a single Co adatom at an A step (with a square microfacet) of Ag(111) / r2SCAN+rVV10 / shortest distance to an Ag atom at the bottom of the step: 2.58 Å / adatom Bader charge at the step's foot: 0.25 e / Hirshfeld local magnetic moment magnitude at the bottom of the step: 2.12 Bohr magnetons